First-principles data

Q: What does PBEsol line-up and work functions (HSE06 valence edge cancels) give for the Ir contact to GaP(110) with 2 monolayers of interfacial AlP?
A: The pinning slope S is 0.12.